Simulation summary

HSE06 gives CsRb2LaF6 [No. 12] a computed minimum vertical band gap of 7.526 eV.
LDA predicts that an Al(Mg) center in MgPt2 [No. 141] (1 in 8) has a N(E) within ~0.4 eV of E_F of 0.449 states/eV per atom.
vdW-DF2 gives a Ga(Ir) center in VIr3 [No. 221] (1 in 24) a N(E) within ~0.4 eV of E_F of 0.755 states/eV per atom.
r²SCAN gives the CsIF6(11-20) surface [No. 148] (8.1 Å film) an IP of 7.7 eV.
r²SCAN predicts that CuAg2O [C2/m] has a mean atomic volume of 14 Å³ per atom.
vdW-DF2 predicts that a neutral Va(Bi) center in a sheet of BiRhBr6 (32-atom cell, from the pure elements) (remark: doubtful: it includes the strain energy of another functional's geometry) has a ΔE_f of 3.9 eV.
SOGGA predicts that the ordered Sr1.5Ca0.5Zn(110) surface [No. 99] (10.9 Å film) has a computed band-gap energy of 0.0 eV.
HSE06 predicts that LiTlSSe [No. 24] has a formation enthalpy of -0.7 eV atom⁻¹.
HSE06 gives the YNiAu(001) surface [No. 14] (3.4 Å film) (remark: doubtful: it includes the strain energy of another functional's geometry) a specific surface energy of 1.4 J m⁻².
GGA-PBEsol gives the (100) surface of MnCo [Pmma] (5.8 Å film) (remark: doubtful) a specific surface energy of 3.2 J m⁻².
HSE06 predicts that Cr substituting for Al in β-Al2TiO5 [Cmcm] (25% Cr) has a computed maximum gap around the Fermi energy of 3.055 eV, a computed gap between the highest occupied and lowest unoccupied levels of 3.055 eV, a net magnetic moment of the simulation cell (spin only) of 3 Bohr magnetons and a largest local spin magnetic moment μ_spin of 2.519 Bohr magnetons.
r2SCAN+SOC gives a neutral In interstitial in La14InAl [P4/mmm] (32-atom cell, from the pure elements) (remark: doubtful: it includes the strain energy of another functional's geometry) a ΔE_f of -0.4 eV.